Calculated properties

Calculations on GeSi7 (space group P-43m) with GW (G0W0 from PBE) yield a computed smallest direct gap of 0.845 eV.